{"formula": "TaInO₄", "sg": "#12", "case": "+1.5% uniaxial strain along [010], other dimensions held", "xc": "r²SCAN", "mean NN distance [Å]": 1.955, "shortest center-to-vertex distance in the Ta coordination polyhedron [Å]": 1.814, "largest Ta–ligand distance in the first coordination shell [Å]": 2.263}